Calculated properties

AsCoNi in No. 62, (010) face, 3.5 Å film | PBEsol | electronic DOS in a window of about ±0.2 eV centered on the Fermi energy: 1.240 states/eV per atom | spin polarisation near the Fermi level: -61.30 % | highest spin magnetic moment among all atomic sites: 1.044 Bohr magnetons
Al2BaMgSi in No. 44 | PBEsol | B0: 54 GPa
Ag2BiPSr2 in No. 156, (11-20) face, 6.9 Å film | HISS | EA: 2.66 eV
CoCuNi2 in No. 123, (110) face, 5.2 Å film | HSE12s (remark: doubtful: it includes the strain energy of another functional's geometry) | surface energy per unit area: 0.79 J m⁻²
Ag2BiPd5 in No. 12, neutral antisite palladium on the bismuth sublattice, 32-atom cell | r²SCAN | electronic DOS in a window of about ±0.4 eV centered on the Fermi energy: 0.609 states/eV per atom
Ge2LaNi in No. 62 | r²SCAN | electronic DOS in a window of about ±0.4 eV centered on the Fermi energy: 0.396 states/eV per atom
MgAgCl3 in P21/m, (001) surface, 17.7 Å film | HISS | valence band maximum below the vacuum level: 7.87 eV
ZrNbGa in P4/nmm, (100) surface, 7.6 Å film | GAM (remark: doubtful: it includes the strain energy of another functional's geometry) | surface energy per unit area: 2.37 J m⁻²
GaRu4Ti5 in No. 123, neutral ruthenium monovacancy (site 1 of 2), 40-atom cell, from the pure elements | r²SCAN (remark: doubtful) | E_f: 2.71 eV
Ge2Ni2Sc in No. 139 | r²SCAN | a-axis lattice constant: 3.890 Å | lattice constant c: 9.828 Å | ρ_calc: 6.868 g/cm^3 | average nearest-neighbor distance: 2.450 Å | closest atom–atom distance: 2.311 Å
Al5Cu2 in No. 139, (101) face, 8.3 Å film | HSEsol | calculated energy band gap: 0.00 eV
Ag3Au2La3 in No. 157, gold-site lithium, 1 in 6 | r2SCAN+SOC (remark: doubtful: it includes the strain energy of another functional's geometry) | ΔE_sub: 1.96 eV
Cr2MnSe6Ti in No. 146, chromium-site tin (site 1 of 2), 1 in 6 | PET-OMat-S (machine-learned potential) | ΔE_sub: 0.68 eV
Au (gold) in No. 12, (110) face, 9.9 Å film | rMS-RPBEl (remark: doubtful: it includes the strain energy of another functional's geometry) | surface energy per unit area: 0.69 J m⁻²; vs measured: Au (fcc, Fm-3m): mean surface energy 1.4 J/m²
Cr2O6Re in No. 136, (100) face, 9.0 Å film | r2SCAN+rVV10 (remark: doubtful: it includes the strain energy of another functional's geometry) | surface energy per unit area: 1.95 J m⁻²
SbSe2 in No. 164, free-standing 2D crystal, 2 layers | rev-vdW-DF2 | electronic DOS in a window of about ±0.2 eV centered on the Fermi energy: 0.557 states/eV per atom
Mg3Ru in No. 139, (100) face, 6.1 Å film | PBEsol (remark: doubtful: the cell's symmetry or starting geometry may have kept it from a lower structure) | electronic DOS in a window of about ±0.2 eV centered on the Fermi energy: 0.905 states/eV per atom
Pd5Sn in C2/m | r2SCAN+SOC (remark: doubtful: it includes the strain energy of another functional's geometry) | ΔEf: -0.35 eV/atom
As8Sc3Y5 in No. 166 | mBEEF | calculated HOMO-LUMO energy gap ΔEHL: 0.000 eV
PtAg3 in Pm-3m, (311) surface, 6.0 Å film | PBEsol | surface energy per unit area: 1.47 J m⁻²
BaMn3As3 in P63/m, (0001) surface, 4.1 Å film | r²SCAN | highest spin magnetic moment among all atomic sites: 4.146 Bohr magnetons
PbS2SeSn2 in No. 36 | PET-MAD-S 1.6 (machine-learned potential) | ΔEf: -0.53 eV/atom
Fe4OsRu3Sn4Zr4 in No. 215 | HSE06 | average volume per atom: 15.7 Å3/atom
Mg2Mo4Ni5Rh in No. 139 | MACE-MPA-0 (machine-learned potential) | transverse sound velocity vt of the polycrystalline aggregate: 2.960 km/s | ΘD (elastic): 412.6 K
MgSe4Te2Zn5 in No. 157, selenium-site arsenic (site 1 of 2), 1 in 12 | HSE06 | calculated maximum gap around the Fermi energy: 2.233 eV | calculated HOMO-LUMO energy gap ΔEHL: 0.000 eV
MnO5Se2 in No. 15, (001) face, 12.7 Å film | HISS | highest spin magnetic moment among all atomic sites: 4.488 Bohr magnetons
ZnMoO4, Li substituting for Zn in a sheet, 1 in 6 | PBEsol (remark: doubtful: the moment doesn't fit the electron count, so bands are partly filled on this k-mesh) | total spin moment per cell: 0.873 Bohr magnetons | highest spin magnetic moment among all atomic sites: 0.064 Bohr magnetons
Au2MgY in No. 194, magnesium-site indium, 1 in 8 | r2SCAN+rVV10 | electronic DOS in a window of about ±0.4 eV centered on the Fermi energy: 0.490 states/eV per atom
Y6PdCu5 in Cmmm, (010) surface, 21.8 Å film | r²SCAN | work function Φ: 3.22 eV
Fe4RuZr5 in No. 123, (101) face, 6.2 Å film | HSE06 | total magnetic moment per atom: 0.56 μ_B/atom
FO3ScSr2 in No. 129, (100) face, 10.1 Å film | SOGGA | calculated min. direct gap: 3.013 eV
AgAl3Cu in No. 107, (110) face, 7.9 Å film | r2SCAN+D4 | surface energy per unit area: 1.38 J m⁻²